Computed values

amorphous InGaZnO4 (cooled at 270 K/ps), In atom (neighbours O at 2.13, 2.14, 2.15, 2.17, 2.23 and 2.51 Å; nearest metal Zn at 2.99 Å; 3.74 Å from the defect) at an O vacancy (charge +1; the missing O was bonded to 2 In, 1 Ga and 1 Zn; nearest metals Ga at 1.9 Å, Zn at 2.0 Å, In at 2.2 Å, In at 2.3 Å and Ga at 3.7 Å)
functional: HSE06 on r²SCAN geometries
remark: a learned potential made the glass; it may ionize in a larger cell; this form is never the stable one in HSE06
net s spin on the atom (in its PAW sphere): 0.007 electrons
net p spin on the atom (in its PAW sphere): 0.001 electrons
net d spin on the atom (in its PAW sphere): 0.000 electrons

amorphous Ga2O3 (a-Ga2O3), H atom (neighbours Ga at 1.55 Å (which has 4 O); nearest O at 2.61 and 2.65 Å) at an O vacancy holding one H (charge 0; as H on metal; the missing O was bonded to 3 Ga; nearest metals Ga at 1.7 Å, Ga at 1.9 Å, Ga at 2.5 Å, Ga at 3.3 Å and Ga at 3.3 Å)
functional: r2SCAN meta-GGA
remark: a learned potential made the glass; this form is never the stable one in HSE06
net s spin on the atom (in its PAW sphere): 0.029 electrons